First-principles data

V_O–2H complex near the interface of m-HfO2(001) on a-SiO2, interface 2, 0.5 Å deep in the monoclinic HfO2
functional: DFT-r2SCAN
remark: one site in one model; includes a wider rearrangement of the stack; the passivant doesn't stay bonded at the defect; a nearby site is lower; a lower state of another sort isn't counted; not checked against measurements
binding energy (positive if bound) relative to 2 separate atoms of interstitial H 3.2 Å into the amorphous SiO2 (Fermi level at the VBM of monoclinic HfO2): -1.62 eV